Computed values

| Crystal | Case | Theory | Remark | Result |
|---|---|---|---|---|
| 4H-silicon carbide | Mg at the Si position paired with a vacancy on the Si sublattice (Mg_Si–V_Si), Si(k) and Si(k) sites, total magnetization 0 μ_B (q = 0) and 1 μ_B (q = -1), metastable structure at q = -1 | r²SCAN | the same atoms are lower as another defect; the spin is unsure; may be a broken-symmetry spin state; other motions may carry the capture; such barriers missed their lab check, and real ones can be far lower | Marcus barrier for electron capture in charge state 0 0.79 eV |
| Pb substituting for Au at the Σ7 (321)[-111] symmetric tilt grain boundary in fcc Au | coverage of 1 Pb per 0.32 nm² of grain boundary, strained in tension perpendicular to the boundary at 0 K without Poisson contraction, 44-site bicrystal supercell with a smallest lateral dimension of 5.1 Å and boundaries separated by 12 Å | r²SCAN | a rearranged structure's, as its atoms slid first | average lateral stress at the peak of the normal stress, tension taken as positive 6.2 GPa; shear stress acting on the interface plane at the normal-stress maximum 0.0 GPa |